Calculated properties

## RuLaSbO6 in P312, #149, (11-20) slab, 7.9 Å thick
N12 results
electron affinity: 5.06 eV

## Cd3S2Te in Imm2, #44, (100) slab, 8.5 Å thick
PBEsol+D3(BJ) results
electron affinity: 4.17 eV

## Ti2Hf3S4Se6 in Cm, #8, 2D sheet, thickness of 2 layers
HSE06+D3(BJ) results
electron affinity: 5.19 eV

## Bi2BaO4 in R-3m, #166, 2D sheet, thickness of 2 layers
rVV10 results
electron affinity: 2.43 eV

## TiMgO3 in P-1, #2, (100) slab, 20.1 Å thick
r2SCAN results
electron affinity: 1.84 eV

## CaHI, Sr substituting for Ca in a sheet, 25% Sr
HSE12 results
electron affinity: 2.30 eV

## VFeO4-IV, (001) slab, 7.1 Å thick
PBEsol results
remark: not the ground state
electron affinity: 5.90 eV

## GdOCl in P4/nmm, #129, (100) slab, 7.8 Å thick
r2SCAN results
electron affinity: 2.02 eV

## ordered Si0.5Sn0.5 in P4322, #95, (001) slab, 5.9-Å-thick slab passivated with hydrogen
vdW-DF-cx results
electron affinity: 3.29 eV

## AgBSe2, Ag_Se^{×} center (3-fold site) in a sheet, 32-atom supercell
r2SCAN results
remark: doubtful
electron affinity: 4.07 eV

## Zn6S5Se in P31m, #157, (10-10) slab, 5.7 Å thick
r2SCAN results
electron affinity: 3.17 eV

## Cs5CuBi2 in R-3m, (11-20) surface, 6.4 Å film
PBEsol results
electron affinity: 1.47 eV